First-principles data

- gas-phase reaction [BF3]2 → 2 BF3: ωB97M-V//PBE0-D3(BJ) (remark: not checked against measurements; the dimer is a loose pair) dissociation enthalpy ΔH at 298 K 4.9 kJ mol⁻¹, ΔG_rxn at 298 K and 1 bar -27 kJ mol⁻¹, ΔG_rxn at 500 K and 1 bar -54 kJ mol⁻¹, ΔG_rxn at 700 K and 1 bar -80 kJ mol⁻¹
- clean Pt(111), ordered monolayer of the thiol C18H38S (R-SH → RS* + ½ H2, R = octadecyl), molecular coverage 5 nm⁻², 1 per periodic cell: BEEF-vdW on rev-vdW-DF2 geometries (remark: not checked against measurements) energy change per molecule on reaction of the gas with the uncoated surface (negative if energy is released) -1.90 eV, work function of the bare surface 5.92 eV